Computed values

Sc₆O₅N (P3̄m1)
functional: linear response in r²SCAN
EPC constant λ calculated with r2SCAN: 1.07

Au₅Sn (R32)
functional: linear response in r²SCAN
EPC constant λ calculated with r2SCAN: 0.58

AcHg₂ (Imma)
functional: linear response in r²SCAN
EPC constant λ calculated with r2SCAN: 1.10